monoclinic La2BrF7 (space group No. 8) was studied in r2SCAN+rVV10, where its E_form equals -3.64 eV/atom.

cubic Ni2LiSi (space group No. 225) was studied in r2SCAN, where its E_form equals -0.48 eV/atom.

trigonal ThLi2N2 (space group No. 164) was studied in r2SCAN, where its clamped-ion dielectric permittivity ε(∞) equals 6.21, its min ω_opt(Γ) equals 217 cm⁻¹, its highest Γ-point phonon frequency including LO–TO splitting equals 669 cm⁻¹, its ω_min of the polar optical modes equals 217 cm⁻¹ and its static birefringence Δn(0) equals 2.07.

Within r2SCAN, CHPO (space group Pmn21) is found to have a mass density of 2.75 g cm⁻³, an E_hull (compound itself excluded from the hull) of 160 meV/atom and a cohesive energy per atom of 4.71 eV/atom.